Calculated properties

Formula	Space group	Case	Functional	Result
Hf4Pt4InSn3	P-43m, cubic	-	r2SCAN	density 12.76 g/cm³; energy above competing phases 12 meV/atom; cohesive energy 6.06 eV/atom; states at Fermi level 0.52 per eV per atom
Co12Zn3InN3	P4mm, tetragonal	-	r2SCAN	theoretical band gap 0.00 eV
TlHf9TaO21	P-1, triclinic	-	r2SCAN	formation energy -3.55 eV per atom
Hf2Bi	P63/mmc, hexagonal	(10-10) surface plane	PBEsol	surface energy 1.24 J/m²